Calculated properties

At the HSE06+D3 level, WMo3Se2S6 [R3m] shows a heat of formation of -0.88 eV per atom.
According to DFT-r2SCAN, Ca4LaO5 [I4/m] has a crystal density of 4.33 g/cm3, a formation energy ΔEcp relative to the most competing phases of 87 meV/atom, a cohesive energy (E_coh) of 5.75 eV per atom and a D(EF) of 0.20 per eV per atom.
At the r2SCAN+U level, Na2V3O7 [P-31c] shows a bulk modulus B0 of 54 GPa.
According to Ziman's formula (on r2SCAN's electron-phonon coupling, with PBEsol's spin-orbit correction), ScSbSe [P4/nmm] has a phonon-limited TCR at 300 K (r2SCAN, including any SOC correction) of 0.362 % per K.
At the DFT-r2SCAN level, ZnAlAsSe [R3m] shows an electronic contribution to the dielectric constant from r2SCAN of 7.30.
At the DFT-HSE06 level, LiMoO2 [P-1] shows a calculated electronic band gap of 1.82 eV.
At the DFT-r2SCAN level, Re5NiOs4 [Pmma] shows a crystal density of 20.80 g/cm3, a formation energy ΔEcp relative to the most competing phases of 14 meV/atom, a cohesive energy (E_coh) of 7.46 eV per atom and a D(EF) of 0.58 per eV per atom.
At the DFT-r2SCAN level, ErPd5As [P4/mmm] shows a modulus of rigidity of 54 GPa and an E of 145 GPa.
At the r2SCAN+rVV10 level, the (221) NF3 surface [P2_13] shows a surface energy per unit area of 0.07 J m-2.
According to DFT-HSE06, Pt3IrS8 [P2/m] has a calculated electronic band gap of 0.52 eV.
According to DFT-r2SCAN, LaInN2 [R-3m] (temperature: 300) has a c-axis lattice thermal conductivity at 300 K from the Boltzmann transport equation with r2SCAN of 4.12 W m-1 K-1.
According to DFT-HSE06, K3InSb2 [Ibam] has a calculated minimum direct band gap of 1.45 eV.
According to DFT-r2SCAN, NaSr4Sc2B8O18ICl2 [P4_2nm] has a volume of 13.5 Å³/atom.
At the DFT-r2SCAN level, Hf2Ta4V7 [R-3m] shows a volume of 16.1 Å³/atom.
At the r2SCAN+rVV10 level, Ge3TeSe2 [P3m1] shows a lattice thermal conductivity along the a axis at 300 K from the Boltzmann transport equation with r2SCAN of 2.55 W m-1 K-1, a r2SCAN lattice thermal conductivity κL in the b direction at 300 K from the phonon Boltzmann equation of 2.55 W m-1 K-1, a c-axis lattice thermal conductivity at 300 K from the Boltzmann transport equation with r2SCAN of 1.23 W m-1 K-1, a phonon mean free path at 50% cumulative lattice thermal conductivity at 300 K (BTE, r2SCAN) of 7.9 nm, a κL (avg., isotopically pure, 300 K, r2SCAN-BTE) of 2.14 W m-1 K-1 and a τ_4ph⁻¹/τ_tot⁻¹ for heat-carrying modes (r2SCAN-BTE, T = 300 K) of 10.4 %.
According to DFT-r2SCAN, Li2Ba3Fe4As6 [C2/m] has a heat of formation of -0.83 eV per atom.
At the perturbation theory (r2SCAN) level, Rb2GaAlSn4 [P2_1] (temperature: 900, bands: hse06, carriers: electrons, doping: 19) shows an electronic relative permittivity εel provided to AMSET of 19.6.
At the DFT-HSE06 level, MgGe(BO3)2 [R-3] shows a calculated minimum direct band gap of 6.75 eV and a calculated band-gap energy (incl. SOC) of 6.59 eV.
According to DFT-HSE06, Pt3SnO8 [P2/m] has a calculated minimum direct band gap of 2.71 eV.
According to DD-r2SCANH with spin-orbit coupling, ZrFePo [F-43m] has a DD-r²SCANH direct–fundamental gap difference Eg,dir − Eg of 0.62 eV.
At the r2SCAN+DMFT at 600 K level, NiB4O7 [Cmcm] (double counting: following, kelvin: 600) shows a share of the density of states projected onto magnetic ions at the poorer gap edge in dynamical mean-field theory (0 if there is no gap or a wide band sets it) of 69 %.
At the DFT-r2SCAN level, Zr10Co5Ir4CuSn2Bi8 [P2] shows a volume of 20.8 Å³/atom.
At the DFT-r2SCAN level, BaS2 [C2/c] shows a bulk modulus B0 of 38 GPa.
At the DFT-r2SCAN level, Na2AgPS4 [I-4] shows a bulk modulus B0 of 34 GPa.
At the DFT-r2SCAN level, LiVRuSi [P4/nmm] shows a modulus of rigidity of 89 GPa and an E of 215 GPa.
At the Meep, on r2SCAN with the gap of HSE06 level, cubic LaAlO3 [Pm-3m] shows a WGP extinction ratio at 193 nm of 13.6 dB and a wire-grid polarizer transmittance at 193 nm of 26 %.
At the r2SCAN+U level, LiCuO2 [P6_3/m] (temperature: 300) shows a four-phonon scattering fraction for heat-carrying modes at 300 K from the Boltzmann transport equation with r2SCAN+U of 9.7 % and a r2SCAN+U BTE phonon MFP at 50% thermal conductivity accumulation at 300 K of 52.1 nm.
According to DFT-r2SCAN, the (211) surface of La2C3 [I-43d] has a surface energy per unit area of 0.90 J m-2.
At the DFT-r2SCAN level, the (0001) surface of Y4InN3 [P63/mmc] shows a surface energy per unit area of 1.53 J m-2.
According to DFT-r2SCAN, LiBe2AlS4 [I-4] has a crystal density of 2.24 g/cm3, a formation energy ΔEcp relative to the most competing phases of 44 meV/atom and a cohesive energy (E_coh) of 4.38 eV per atom.
At the DFT-r2SCAN level, TiW3N6 [P63/mcm] (remark: only rough, in a semimetal) shows a ratio of the second-largest to the largest principal plasma energy of 1.
At the r2SCAN+rVV10 level, Li4C3 [C2/m] shows a crystal density of 1.57 g/cm3, a formation energy ΔEcp relative to the most competing phases of 6 meV/atom and a cohesive energy (E_coh) of 4.32 eV per atom.